First-principles data

We ran r2SCAN with HSE06 band edges on interstitial Ti in CaF2 (space group Fm-3m) (remark: a lower state may be missing; the guest may have taken a host atom's site; a further charge may be stable) and found that its highest stable charge is 4 e.
When an N dangling bond (backed by two Si) near the interface of Si3N4 on the polar faces of GaN (5.5 Å into the amorphous Si3N4 from interface 1, the Ga face, (0001), of GaN against Si3N4, total charge 0, reaction: N• + H2 → N-H + H) is calculated with LC-ωPBE (remark: one path at one site in one model; an end point may not be fully relaxed; the path dips below its end; not checked against measurements), the energy of the final state relative to the neutral dangling bond alone and H2 in the gas is -0.05 eV.
When Sc in place of Al paired with a vacancy of N at the 180° domain wall on (11-20) in wurtzite AlN (the armchair inversion boundary, charge +1, defect at (0.333, 0.667, 0) and (-0.333, 0.333, 0) of the non-polar parent's cell, one defect per 107 Å² of wall, wall moving held flat) is calculated with LDA on r2SCAN+rVV10 geometries (remark: not checked against measurements; uncorrected for its images' field, which can attract the wall), the highest overall climb for the wall to pass the defect (easier direction) is 2.254 eV and the highest overall climb for the wall to pass the defect (harder direction) is 2.295 eV.
When SiCl<sub>2</sub> on unpassivated TiN(100) (molecularly adsorbed at 0.86 per nm²) is calculated with r2SCAN+rVV10, the shortest bond from adsorbate Cl to surface Ti is 2.78 Å, the shortest bond from adsorbate Si to surface Ti is 2.48 Å, the shortest bond from adsorbate Si to surface N is 1.80 Å and the largest change in Si-Cl bond length on adsorption is 0.092 Å.
When the inversion boundary (IDB* model) with (10-10) boundary plane in hexagonal GaP (space group #186) is calculated with LDA on r2SCAN geometries (remark: not checked against measurements), the fault energy is 260 mJ/m².
When the nitrogen-on-oxygen substitutional defect in InGaZnO<sub>4</sub> (amorphous, low density, 5.53 g/cm³) (O site with Ga–O = 1.83 Å, Zn–O = 1.98, 2.49 Å and In–O = 2.16 Å before defect formation) is calculated with DD-PBE0 (remark: a learned potential made the glass; not checked against measurements, and a related check on crystals missed; one site in one model), the reaction energy of filling the O vacancy (negative if favourable) (from ½N2, charge 0 when empty and -1 when filled, Fermi level at the conduction band minimum) is -0.50 eV and the reaction energy of filling the O vacancy (negative if favourable) (from ½N2, charge +2 when empty and -1 when filled, Fermi level at the conduction band minimum) is -2.37 eV.
When the gas-phase dissociative ionization e⁻ + AuCl(N2) → AuCl⁺ + N2 + 2 e⁻ is calculated with B2GP-PLYP-D3(BJ)//ωB97X-D3(BJ) (remark: not checked against measurements), the thermochemical threshold energy at 0 K is 11.67 eV.
When the dissociation of adsorbed Al(N(CH<sub>3</sub>)<sub>2</sub>)(CH<sub>3</sub>O) into adsorbed Al(N(CH<sub>3</sub>)<sub>2</sub>) and CH<sub>3</sub>O on Al-terminated Al<sub>3</sub>Ta(110) is calculated with r2SCAN+rVV10//rev-vdW-DF2 (remark: this method puts whole depositions too far uphill), the reaction energy (each species adsorbed separately) is 0.61 eV.
When the reaction O-H* + RuO4 → O-RuO3(OH)* on amorphous Ta<sub>2</sub>O<sub>5</sub> surface with an OH density of 4.7 nm⁻² (1.27 nm² periodic slab model) is calculated with r2SCAN+rVV10 (remark: one patch of a glass that a learned potential made; the slab has a lower form), the length of the new H-O bond in the product is 0.97 Å and the length of the new Ru-O bond in the product is 1.98 Å.
We ran r²SCAN on oxygen on the phosphorus site (O<sub>P</sub>) in zinc blende BP (space group #216) (neutral charge state with 1 unpaired electron) and found that its on-site force constant of O (softest direction) is 8.9 eV/Å², its on-site force constant of O (intermediate direction) is 14.2 eV/Å² and its on-site force constant of O (stiffest direction) is 14.2 eV/Å².
We ran r2SCAN+rVV10//rev-vdW-DF2 on O<sub>2</sub> on Ru(10-15) (remark: the same calculation in rev-vdW-DF2 missed its lab check on binding energies; some starts fell apart, so it may be short-lived) and found that its harmonic free energy of adsorption at 10 Pa (200 °C) is -1.62 eV, its harmonic free energy of adsorption at 10 Pa (300 °C) is -1.38 eV and its harmonic free energy of adsorption at 10 Pa (400 °C) is -1.14 eV.
When the reaction Si-N + H2 → Si-H + H-N of one molecule with one Si-N bond in Si-rich hydrogenated amorphous silicon nitride (a-SiN:H, 13 at.% H, Si<sub>52</sub>N<sub>56</sub>H<sub>16</sub> supercell) (single typical site: bond length 1.75 Å, Si under attack with 4 N neighbors, departing N with 3 Si neighbors and angles to the bond of 125° and 127°) is calculated with r2SCAN on r2SCAN+rVV10 geometries (remark: the same calculation in r2SCAN+rVV10 missed its lab check on reaction energies; the glass is a bond-switching model), the reaction energy (from the free gas and the empty glass, negative if favourable) is 1.23 eV.
When the band of the N-N stretch of NH2 bonded to Hf and N (mixed with the wag of NH2 bonded to Hf and N; one mode per cell) at the reacting site after the step O-HfCl3* + N2H4 → O-HfCl2(NHNH2)* + HCl (earlier: HfCl4 binds at O-H and loses Cl as HCl) on α-cristobalite SiO2(101) with 4.9 single silanols per nm² (1.6 nm² cell) is calculated with rev-vdW-DF2 (remark: such values missed their lab check in r2SCAN+rVV10; the product may have lower forms), the harmonic wavenumber is 882 cm-1.
We ran B2GP-PLYP-D3(BJ)//ωB97X-D3(BJ) on the gas-phase dissociative ionization e⁻ + MoO2Cl2(NMe3) → MoO2Cl2 + NMe3⁺ + 2 e⁻ (remark: not checked against measurements) and found that its thermochemical threshold energy at 0 K is 8.71 eV.
We ran r2SCAN+rVV10//rev-vdW-DF2 on the reaction CH2NH* → CH2N* + H* on Hf/N-terminated HfN(100) (remark: the same calculation in rev-vdW-DF2 missed its lab check; the program warned about an electronic state) and found that its activation barrier from the adsorbed reactant is 1.63 eV and its energy of the transition state relative to the gas-phase reactant is -0.82 eV.
We ran r2SCAN ΔSCF on r2SCAN+rVV10 geometries on an Al atom (bonded to 3 Cl, and to 3 O of the surface) of intact adsorbed AlCl3 on OH-terminated 4H-SiC(0001) (one OH per surface Si atom) (at a coverage of 1.02/nm²) (remark: its lab check passed, but had no case like this; an idealized termination; its calibration, in a metal, may not carry over) and found that its core-level Al 2p3/2 binding energy (from the vacuum level of the adsorbate-free surface, calibrated to one measured line) is 79.80 eV.